Computed values

According to HSE, tetragonal Zr3GeO8 [I-42m] has a bulk modulus calculated with the HSE06 hybrid functional of 221 GPa, a modulus of rigidity from HSE06 of 62 GPa and a modulus of elasticity (HSE06) of 169 GPa.
According to r2SCAN+rVV10, trigonal AlSiSe3 [P-31m] has a shear modulus of 21 GPa and a Young's modulus of 54 GPa.
At the r²SCAN level, orthorhombic Th4BS3 [Cmmm] shows a shear modulus of 55 GPa and a Young's modulus of 141 GPa.
According to r²SCAN, a (10-10)-oriented surface of hexagonal CoNi [P-6m2] has a surface energy γ of 2.38 J m⁻².
At the r²SCAN level, CaZnOS [P63mc] shows a shear modulus of 38 GPa and a Young's modulus of 98 GPa.
According to r²SCAN, orthorhombic YF3 has a formation enthalpy of -4.49 eV per atom. Experimentally, it has a formation enthalpy of -1718.8 kJ/mol, or -4.4535 eV/atom (298 K).
According to TASK, monoclinic Ag3ZrF7 [Cm] has a calculated E_g^dir − E_g (TASK) of 0.03 eV.
According to r²SCAN, monoclinic Li4AgF5 [C2/m] has a crystal density of 3.92 g cm⁻³, an energy above the convex hull of competing phases of 52 meV per atom and an E_coh of 4.07 eV per atom.
At the r²SCAN level, trigonal Ti6ON2 [P-31m] shows an average volume per atom of 12.3 Å³/atom.
According to r2SCAN+rVV10, rhombohedral AlSiTe [R-3m] has an average volume per atom of 27.1 Å³/atom.
According to r²SCAN, a (100)-oriented surface of cubic La12Ni6Zn [Im-3] (no spin) has a WF of 2.86 eV.
At the r²SCAN level, orthorhombic Ca4AsBr5 [Cmmm] shows a shear modulus of 18 GPa and a Young's modulus of 45 GPa.
According to HSE, tetragonal K2AlH4F [P4/mmm] has a calculated E_gap of 3.09 eV.
According to r²SCAN, triclinic Ca4Ti4O11 [P1] has a formation enthalpy of -3.30 eV per atom.
At the the RPA on formation and cohesion (on r2SCAN's orbitals) level, alpha-LiMgP shows a RPA energy of formation ΔE_f of -0.92 eV per atom and a RPA atomization energy per atom of 2.97 eV per atom.
According to r2SCAN+rVV10, tetragonal LaPd5Sb [P4/mmm] has an average volume per atom of 18.7 Å³/atom.
According to r2SCAN+D4, a (111)-oriented surface of monoclinic C2F6 [C2/m] has a surface energy γ of 0.07 J m⁻².
At the HSE level, orthorhombic Ho2PdO4 [Cmce] (remark: 4f levels left out) shows a calculated minimum vertical gap between the valence and conduction bands of 2.07 eV and a calculated band gap with SOC of 1.96 eV.
According to r²SCAN, orthorhombic Ba(ClO3)2 [Fdd2] has a bulk modulus of 32 GPa.
At the r²SCAN level, cubic TaMnCo4 [F-43m] shows a bulk modulus of 199 GPa.
At the HSE level, monoclinic In2AlPS3 [Cm] shows a calculated E_gap of 1.84 eV.
According to r²SCAN, orthorhombic MnPd5 [Cmmm] has a formation enthalpy of -0.26 eV per atom.
According to r2SCAN+DMFT at 600 K with a fixed double counting, paramagnetic, rhombohedral Nb2VC2 [R-3m] (double counting: fixed, bands: r2scan, kelvin: 600) has an E_g (DMFT, paramagnetic) of 0.0 eV, a mass renormalisation factor within DMFT of 1.12, a linear specific-heat coefficient γ (DMFT, per f.u.) of 5.1 mJ/(mol K²), a maximum single-axis long-lived local moment of the paramagnetic phase from DMFT of 0.08 Bohr magnetons and a largest single-axis instantaneous local moment from dynamical mean-field theory of 1.73 Bohr magnetons.
At the r²SCAN level, MgGa [I41/a] shows a calculated E_gap of 0.00 eV.